According to r2SCAN, samarium ruthenium boride (SmRu2B2) (Fddd) has a dNN(Ru–B) of 2.06 angstrom and a dNN(Sm–B) of 2.84 angstrom.
According to HSE06, AuScSnTe3 (P21/m) has a calculated band-gap energy of 0.67 eV.
According to r2SCAN, alpha-zirconium monosilicide has an ε2 at 3 eV excluding the intraband (Drude) term of 15 and an ε2 at 5 eV excluding the intraband (Drude) term of 10.
At the r2SCAN level, intermetallic Co2Cu (P-3m1) shows a saturation magnetic polarisation Js of 1.26 T and a spin polarization ratio at the Fermi level of -47 %.